amorphous Ca₀.₇Ti₀.₃O₀.₇₉N₀.₃₄ deposited on GaN
functional: r²SCAN
remark: a learned potential made the glass
ρ (insulator): 2.986 g/cm³
optical dielectric constant of the insulator: 3.978

amorphous Ga0.6Ge0.4O1.7 on GaN
functional: r²SCAN
remark: a learned potential made the glass
ρ (insulator): 4.129 g/cm³
optical dielectric constant of the insulator: 2.876

amorphous Ca0.7Be0.3O1 on GaN
functional: r²SCAN
remark: a learned potential made the glass
ρ (insulator): 2.745 g/cm³
optical dielectric constant of the insulator: 3.055

amorphous Tm₀.₈Ta₀.₂O₁.₇ deposited on 1L-MoS₂
functional: r²SCAN
remark: a learned potential made the glass; this method failed its lab check
ρ (insulator): 9.085 g/cm³
optical dielectric constant of the insulator: 3.958